{"formula": "ordered Zr0.5Ti0.5O2", "sg": "I-4m2", "case": "(100) face, thickness t = 3.9 Å", "xc": "PBE", "ionization potential [eV]": 7.2}
{"formula": "BiSbSe2Te", "sg": "R-3m", "case": "freestanding sheet, 1 layer thick", "xc": "LDA", "ionization potential [eV]": 5.8}
{"formula": "ordered Hf0.5Ti0.5O2", "sg": "P21/m", "case": "(010) face, thickness t = 5.5 Å", "xc": "WC", "ionization potential [eV]": 7.2}
{"formula": "delafossite copper indium oxide", "case": "(11-20) face, thickness t = 8.4 Å", "xc": "r2SCAN", "ionization potential [eV]": 4.5}
{"formula": "WZ aluminum arsenide", "case": "(10-10) face, thickness t = 10.5 Å", "xc": "r2SCAN", "ionization potential [eV]": 5.6, "expt.": "AlAs (F-43m): ionisation energy 6 eV"}
{"formula": "K2PtCl6-type rubidium hexachlorotellurate", "case": "(111) face, thickness t = 12.2 Å", "xc": "r2SCAN", "ionization potential [eV]": 6.3}
{"formula": "In3GaAlSb5", "sg": "R3m", "case": "(11-20) face, thickness t = 9.0 Å", "xc": "PBE", "ionization potential [eV]": 4.6}
{"formula": "GeSi5", "sg": "P3m1", "case": "(11-20) face, 7.8 Å thick hydrogen-passivated film", "xc": "PBEsol", "ionization potential [eV]": 4.7}
{"formula": "ordered Si0.5Ge0.5", "sg": "Ama2", "case": "(010) face, 11.1 Å thick hydrogen-passivated film", "xc": "PBE0@PBE", "ionization potential [eV]": 5.5}
{"formula": "Si2CGe", "sg": "Pmn21", "case": "(100) face, thickness t = 6.7 Å", "xc": "r2SCAN", "ionization potential [eV]": 5.0}
{"formula": "In2GaN3", "sg": "Cmc21", "case": "(100) surface, 10.4 Å film", "xc": "PBE0@PBE", "ionization potential [eV]": 6.2}
{"formula": "AlN", "sg": "Fm-3m", "case": "(001) surface, 18.2 Å film", "xc": "PBEsol", "ionization potential [eV]": 4.8, "expt.": "AlN (P63mc): ionisation energy 9.5 eV (air-exposed epitaxial film, unchanged after sputter and anneal, synchrotron ARUPS)"}
{"formula": "Sc2AlN3", "case": "thin (10-10)-oriented layer, around 8 Å thick, {211} surface in the parent cubic setting", "xc": "RPBE", "ionization potential [eV]": 3.8}
{"formula": "corundum-type indium sulfide", "case": "(0001) face, thickness t = 5.9 Å", "xc": "HSE06+D3(BJ)", "ionization potential [eV]": 6.5}
{"formula": "Cs2CdF4", "sg": "I4/mmm", "case": "(001) face, thickness t = 14.9 Å", "xc": "vdW-DF-cx", "ionization potential [eV]": 5.6}
{"formula": "MoSe2 (molybdenum diselenide)", "case": "freestanding sheet", "xc": "SCAN", "ionization potential [eV]": 5.6}